{"formula": "transition state of the gas-phase ligand exchange MoHCp(CO)3 + SiH3N(CH3)2 → Mo(N(CH3)2)Cp(CO)3 + SiH4", "case": "singlet path", "xc": "ωB97X-D3(BJ)", "length of the forming Si–H bond [angstrom]": 1.63, "Mayer bond index for the forming Si-H bond": 0.61}
{"formula": "second transition state in the aqueous cleavage of the Si-H bond of Si(OH)-H on an edge of a ten-atom cage cut from silicon and capped with H, as on a (100) face (a cluster model of silicon) by HF with H3O⁺", "case": "3 further explicit waters, etchant at 1 mol/L, its parts already together, associative path; at this point: Si-H breaks and 2 H transfers", "xc": "B3LYP-D4/C-PCM", "Si–H(leaving group) distance [angstrom]": 1.793, "imaginary-mode frequency ν_i (magnitude) [cm^-1]": 820}
{"formula": "exchange reaction SiHI2CH3(g) + Al(CH3)3(g) → SiI2(CH3)2(g) + AlH(CH3)2(g)", "xc": "ωB97X-D3(BJ)", "r(Si–H) of the reacting bond in the first reactant [angstrom]": 1.48, "Si–H Mayer bond order in the first reactant (reacting bond)": 0.94, "q(Si) (Hirshfeld, reactant 1) [e]": 0.27, "internuclear distance of the reacting Al–C bond in the second reactant [angstrom]": 1.96, "Al–C Mayer bond order in the second reactant (reacting bond)": 1.05, "Hirshfeld charge of the aluminum atom in the second reactant [e]": 0.59}